Simulation summary

crystal  case  theory  remark  result
amorphous gallium zinc oxide with an atomic Ga:Zn ratio of 1:5  O atom (neighbours Zn at 1.96 Å (which has 4 O), Zn at 1.96 Å (4 O), Zn at 2.01 Å (4 O), Zn at 2.02 Å (4 O)), no defects, quench #7, broadening = 1 eV, energy calibrated to expt. ZnO peak  r²SCAN with a full core hole  not checked against measurements; a learned potential made the glass  peak cross-section of the O K-edge absorption (1st of 3 peaks) 0.89 Mb; peak cross-section of the O K-edge absorption (2nd of 3 peaks) 0.89 Mb; peak cross-section of the O K-edge absorption (3rd of 3 peaks) 0.49 Mb
amorphous In-Ga-Zn oxide (In:Ga:Zn = 3:2:1)  O atom (of a hydroxyl; neighbours Ga at 1.88 Å (which has 4 O), Zn at 2.07 Å (5 O); H at 0.969 Å; 0.97 Å from the defect) at interstitial H (charge +1; as a hydroxyl; nearest metals Ga at 2.4 Å, Zn at 2.5 Å, Ga at 2.8 Å, Zn at 2.9 Å and Ga at 3.1 Å), 1 eV broadening, energy scale calibrated to ZnO's measured peak  r²SCAN with a full core hole  not checked against measurements; a learned potential made the glass  peak cross-section of the O K-edge absorption (1st of 2 peaks) 1.60 Mb; peak cross-section of the O K-edge absorption (2nd of 2 peaks) 0.88 Mb
a-InGaZnO₄ at a low density of 5.53 g/cm³  O atom (neighbours Ga at 1.79 Å (which has 4 O), Zn at 2.02 Å (4 O), In at 2.10 Å (6 O)), no defects, quench #8, broadening = 1 eV, energy calibrated to expt. ZnO peak  r²SCAN with half a core hole  not checked against measurements; a learned potential made the glass  peak cross-section of the O K-edge absorption (1st of 3 peaks) 1.01 Mb; peak cross-section of the O K-edge absorption (2nd of 3 peaks) 0.99 Mb; peak cross-section of the O K-edge absorption (3rd of 3 peaks) 0.46 Mb
amorphous indium gallium oxide with an atomic In:Ga ratio of 1:5  O atom (neighbours Ga at 1.93 Å (which has 6 O), In at 2.04 Å (6 O), In at 2.13 Å (5 O)), no defects, quench #7, broadening = 1 eV, energy calibrated to expt. ZnO peak  r²SCAN with a full core hole  not checked against measurements; a learned potential made the glass  peak cross-section of the O K-edge absorption (1st of 4 peaks) 0.58 Mb; peak cross-section of the O K-edge absorption (2nd of 4 peaks) 0.79 Mb; peak cross-section of the O K-edge absorption (3rd of 4 peaks) 1.01 Mb; peak cross-section of the O K-edge absorption (4th of 4 peaks) 0.35 Mb
amorphous indium gallium zinc oxide with an atomic ratio of In:Ga:Zn = 2:3:1  O atom (neighbours Ga at 1.81 Å (which has 4 O), Ga at 1.85 Å (3 O), In at 2.24 Å (6 O); 3.26 Å from the defect) at an O vacancy (charge 0; the missing O was bonded to 1 In and 2 Ga; nearest metals Ga at 1.7 Å, Ga at 1.8 Å, In at 2.6 Å, In at 3.2 Å and Zn at 3.5 Å), 1 eV line broadening, absolute energy scale set by the measured peak of ZnO  r²SCAN with half a core hole  not checked against measurements; a learned potential made the glass  peak cross-section of the O K-edge absorption (1st of 3 peaks) 0.86 Mb; peak cross-section of the O K-edge absorption (2nd of 3 peaks) 1.16 Mb; peak cross-section of the O K-edge absorption (3rd of 3 peaks) 0.66 Mb
amorphous indium gallium zinc oxide with an atomic ratio of In:Ga:Zn = 1:4:1  O atom (neighbours Ga at 1.82 Å (which has 4 O), Ga at 1.87 Å (5 O), Zn at 1.94 Å (4 O)), no defects, quench #6, broadening = 1 eV, energy calibrated to expt. ZnO peak  r²SCAN with half a core hole  not checked against measurements; a learned potential made the glass  peak cross-section of the O K-edge absorption (1st of 3 peaks) 1.02 Mb; peak cross-section of the O K-edge absorption (2nd of 3 peaks) 1.04 Mb; peak cross-section of the O K-edge absorption (3rd of 3 peaks) 0.73 Mb
amorphous gallium zinc oxide with an atomic Ga:Zn ratio of 5:1  O atom (neighbours Ga at 1.84 Å (which has 4 O), Ga at 1.92 Å (5 O), Ga at 1.97 Å (5 O)), defect-free, quenched sample 3, rearranged to a lower-energy structure, broadened by 1 eV, energy axis aligned to the experimental ZnO peak  r²SCAN with a full core hole  not checked against measurements; a learned potential made the glass  peak cross-section of the O K-edge absorption (the only peak) 1.36 Mb
amorphous Ga2O3  O atom (neighbours Ga at 1.82 Å (which has 4 O), Ga at 1.89 Å (4 O), Ga at 1.93 Å (4 O)), defect-free, quenched sample 5, 1 eV broadening, energy scale calibrated to ZnO's measured peak  r²SCAN with a full core hole  not checked against measurements; a learned potential made the glass  peak cross-section of the O K-edge absorption (1st of 2 peaks) 1.14 Mb; peak cross-section of the O K-edge absorption (2nd of 2 peaks) 1.19 Mb